First-principles data

| compound | case | theory | remark | mean adsorption energy per adsorbate at 9.0 per nm² (negative values mean binding) [eV] |
|---|---|---|---|---|
| overlayer of NO on the TiSi2(131) slab terminated by both Si and Ti atoms (Strukturbericht C54, bulk axes a < b < c) | periodic surface cell of 1.11 square nanometres | r2SCAN+rVV10//rev-vdW-DF2 | not checked against measurements; at best metastable in rev-vdW-DF2 | -2.50 |